First-principles data

Cu_W substitutional defect in amorphous W2N, average over sites
functional: PBEsol on r2SCAN geometries
remark: not checked against measurements; a learned potential made the glass; only 2 sites gave a value; sites were chosen for an easy hop of the host's atom
barrier to jump into a neighbouring W vacancy: 0.34 eV
relative activation energy for vacancy hopping vs W (barrier difference less binding): -0.76 eV